Computed values

## PtPd$_{3}$Te$_{4}$Se$_{4}$ (space group Cm, monoclinic)
PET-MAD-S 1.6 (machine-learned potential) results
remark: doubtful: it includes the strain energy of another functional's geometry
excess enthalpy over a mechanical mixture of C2/m PtPd$_{3}$Te$_{8}$ and C2/m PtPd$_{3}$Se$_{8}$: -3.589 meV atom⁻¹

## tetragonal HoRu2Si2(1 0 0) surface (space group #139), t_film = 4.1 Å
r2SCAN results
surface energy per unit area: 2.3 J m-2

## Ca5MgS6 (space group C2/m), (010) surface, 17.7 Å film
PBEsol results
electron affinity (EA): 2.2 eV

## Ba2Ga3Si (space group P-6m2)
HSE06 results
electronic density of states near the Fermi level (within about 0.2 eV): 0.439 states/eV per atom

## Sc$_{3}$Se$_{2}$S(100) surface (space group Immm, orthorhombic), d$_{slab}$ = 9.4 Å
LDA results
work function φ: 3.4 eV

## MgCd$_{3}$Se$_{2}$Te$_{2}$ (space group Cmm2, orthorhombic), Sb dopant on a Cd site (site 1 of 2), 1 out of 12
PBEsol results
total magnetic moment per cell: 0.926 Bohr magnetons
largest atomic spin magnetic moment: 0.267 Bohr magnetons

## YI$_{3}$ (yttrium iodide), 2D slab
vdW-DF-cx results
valence band maximum below the vacuum level: 6.6 eV

## Y2GeMoO8 (space group I-4)
PBEsol results
computed width of the largest electronic gap close to E$_{F}$: 2.486 eV
computed electronic gap between occupied and empty levels: 2.486 eV

## Mg$_{3}$Y$_{3}$PtSi$_{2}$ (magnesium yttrium platinum silicide) (space group P$\bar{6}$2m, hexagonal), neutral Pt-on-Mg antisite defect, 27-atom host supercell
r2SCAN results
electronic density of states near the Fermi level (within about 0.4 eV): 0.400 states/eV per atom

## Co$_{3}$Si (cobalt silicide) (space group Cmcm, orthorhombic), (010) slab, d$_{slab}$ = 3.7 Å
HSE06 results
remark: doubtful: it includes the strain energy of another functional's geometry
surface energy per unit area: 1.2 J m-2

## monoclinic Na2ScCrSe4 (space group #10), neutral sodium vacancy defect (site 1 of 2), periodic cell with 32 atoms
PBEsol+DMFT results
largest persistent d-electron local moment in the paramagnet: 3.274 Bohr magnetons
maximum short-time (τ = 0) d-shell moment: 3.478 Bohr magnetons

## Ga2Al2NP3 (space group P3m1), neutral P-on-Ga antisite (next to 1 N), 32-atom cell
LDA results
computed electronic gap between occupied and empty levels: 0.000 eV

## InB$_{2}$P$_{2}$As(11$\bar{2}$0) surface (space group P3m1, trigonal), d$_{slab}$ = 5.2 Å
r2SCAN results
average nearest-neighbor distance: 2.015 Å
film thickness (nucleus to nucleus): 4.704 Å
closest atom–atom distance: 1.738 Å

## RhAsS (space group P213), (110) surface, 8.1 Å film
SG4 results
remark: doubtful
work function φ: 4.4 eV

## Ba2ZnSi2SO6 (space group P1), middle pair
r2SCAN+SOC results
binding energy E$_{b}$ of the defect pair (negative for attraction): -0.068 eV

## Zn$_{2}$In$_{3}$ intermetallic (space group P4/mbm, tetragonal), (100) slab, d$_{slab}$ = 14.4 Å
PBEsol results
surface energy per unit area: 0.6 J m-2